Simulation summary

freestanding (100)-oriented Hf0.5Zr0.5O2 thin film 6 cation layers thick, cut from the ferroelectric orthorhombic Pca2_1 phase, polar axis c, Hf and Zr in alternate planes, 1×2 cell, bare, doped with 1 Ba for Hf and 1 O vacancy per 51 Å² cell, dopants in the outermost cation layer at the face with the lower vacuum level before doping | PBEsol on r²SCAN+rVV10 geometries (remark: not checked against measurements) | Ba solution energy with rock-salt BaO as the Ba source and monoclinic HfO2 as the sink -1.286 eV per Ba | dopant-induced change in the vacuum energy difference across the slab (surface with higher E_vac before doping minus the opposite surface) 1.77 eV
gas-phase protolysis SiH(N(CH3)2)3 + CH3OH → Si(N(CH3)2)3(OCH3) + H2 | PBE0-D3(BJ)//ωB97X-D3(BJ) | reaction enthalpy ΔHr (298 K) -104.3 kJ/mol